Calculated properties

At the LAK on r2SCAN geometries level, an In atom (bonded to 6 O; 3.47 Å from the defect) at interstitial H (charge -1; as H on metal; nearest metals Ga at 1.7 Å, Zn at 1.8 Å, Ga at 3.1 Å, In at 3.4 Å and In at 3.5 Å) in amorphous InGaZnO4 with a low mass density of 4.75 g cm⁻³ (remark: such values missed their lab check, which had only other elements; a learned potential made the glass; usually not the lowest form at this charge) shows a C_Q (e²qQ/h) of ¹¹⁵In of -214 MHz.